DFT-r2SCAN gives interstitial O (Oᵢ) in NbB [Pnma] a relaxation volume Ω_rel of an interstitial oxygen atom of 10.5 Å^3 and a net cell magnetic moment change ΔM for one added O atom of 0.00 Bohr magnetons. r2SCAN+U gives NiV₂O₆ [C2/m] a calculated density of 3.70 g cm⁻³. DFT-HSE06 gives TiGe₃O₈ [C2] an enthalpy of formation of -2.04 eV per atom. r2SCAN+rVV10 gives the (001) surface of KGaSe2 [C2/c] a specific surface energy of 0.31 J/m^2. DFT-r2SCAN gives ScAu₂Zn [Fm3̄m] an enthalpy of formation of -0.64 eV per atom. DFT-r2SCAN gives a (010) slab of Nb₆I₁₃F [Aea2] a specific surface energy of 0.03 J/m^2. r2SCAN+rVV10 gives Bi₂Cr₃O₁₂ [C2/c] a modulus of elasticity in shear of 28 GPa and a tensile modulus of 74 GPa. DFT-r2SCAN predicts that the (001) surface of Ba2EuZn2 [I4/mmm] has an adsorption energy of intact N₂ (r²SCAN) of -0.84 eV. r2SCAN+rVV10 predicts that Cs₂RbCuWTeS₄ [P2₁/m] has an average surface energy of the equilibrium crystal shape of 0.22 J/m^2, a percentage of total facet area from the dominant form in the equilibrium morphology of 23 %, a Wulff shape flatness of 1.12, an elongation of the equilibrium morphology of 1.23, a Wadell sphericity of the Wulff polyhedron of 0.89 and a nanoparticle formation energy (size 5 nm) of -0.946 eV per atom. r2SCAN+rVV10 gives a (112̄0) slab of AuRhS₂ [R3m] an ionization potential of 5.63 eV. r2SCAN+rVV10 gives a (110) slab of GaAsO₃ [C2/c] (remark: may be polar) a specific surface energy of 0.85 J/m^2. DFT-HSE06 gives Sn6SiO8 [F-43m] an enthalpy of formation of -1.54 eV per atom. DFT-HSE06 gives Na₂IrN [Cmcm] a computed minimum direct energy gap of 0.31 eV and a computed band gap with SOC of 0.33 eV. DFT-r2SCAN predicts that Mn3Al [Fm-3m] has an average volume per atom of 14.7 Å³/atom. DFT-r2SCAN predicts that MgAg₇BeIn₂₃As₁₆Se₁₆ [P1] has an enthalpy of formation of -0.48 eV per atom. DFT-r2SCAN predicts that a (012) slab of Ca₂NiSi₃ [Fddd] (no spin) has a specific surface energy of 1.21 J/m^2.